Simulation summary

gas-phase reaction Sn(OAc)2 → Sn(OAc) + OAc by PBE0-D3(BJ) -> shortest Sn-O separation between the reactant's central atom and its leaving ligand 2.182 Å, r_max(Sn–O), leaving ligand, reactant 2.318 Å, total bond order to the leaving ligand (Wiberg-Mayer analysis) 0.77, Q_Bader(L), L = leaving ligand, reactant geometry -0.70 e, ΔE_elec for dissociation into unrelaxed fragments 413 kJ/mol